Simulation summary

| Compound | Space group | System | Theory | Result |
|---|---|---|---|---|
| PbSn3Te2Se2 | Cmmm | - | SG4 | Hill-averaged shear modulus GH 29.25 GPa; Hill-averaged Young's modulus 73.62 GPa; VRH Poisson's ratio 0.259; longitudinal sound velocity vl (polycrystalline) 3.589 km s⁻¹; vt (polycrystal) 2.048 km s⁻¹; θD from elastic constants 220.4 K |
| ThRh2B2C | I4/mmm | (100) surface plane, film 3.8 angstroms in thickness | DFT-PBEsol | work function φ 4.29 eV |
| ordered Ga0.8Al0.2P0.6Sb0.4 | Cm | (010) surface plane, film 6.1 angstroms in thickness | HSEsol+SOC | ionisation energy 5.50 eV |
| Bi2Sb2S3Se3 | Pmc21 | sheet, 2 layers | SevenNet-0+D3(BJ) (machine-learned potential) | cleavage energy Ecl 0.59 J/m2 |
| In2Ga2Te3S | Fmm2 | - | DFT-PBEsol | formation energy per atom -0.32 eV atom⁻¹ |
| HfNb2CN2 | I4mm | (110) surface plane, film 11.1 angstroms in thickness | PET-OMAD-S (machine-learned potential) | surface energy 1.41 J/m2 |
| ordered Hf0.5Zr0.5MoO5 | P-1 | - | DFT (r2SCAN) | cell volume per atom 16.3 Å³/atom |
| TiSnPt2Se8 | C2/m | Pt_Se^× defect (site 3 of 4), periodic cell with 24 atoms | hybrid DFT (HSE06) | density of states within about 0.4 eV of the Fermi energy 0.190 states/eV per atom |